First-principles data

* ZrFe6Si6 (Cmmm): LDA net spin moment 0.0 μ_B/atom